In$_{2}$CaF$_{8}$ (C2/m), $\mathrm{Sn_{In}}$ center | r2SCAN with HSE06 band edges | ZPL energy for hole capture by the -1 charge state 5.18 eV | d$_{FC}$ (hole capture, initial charge state -1) 2.00 eV | mean phonon energy E$_{ph}$ for capture of a hole by the -1 charge state 42 meV | Huang–Rhys factor S (lower bound, hole capture, q = -1) 47.3 | classical hole capture barrier from the configuration coordinate diagram (initial charge -1) 1.26 eV | luminescence band maximum for radiative capture of a hole by the defect with charge -1 3.18 eV
AgCu2NbSe4 (P-42m), Sr on Ag's site | r2SCAN+rVV10 with HSE06 band edges | unpaired-electron count n$_{unp}$ at a net charge of +1 0.00 | unpaired-electron count n$_{unp}$ at a net charge of 0 1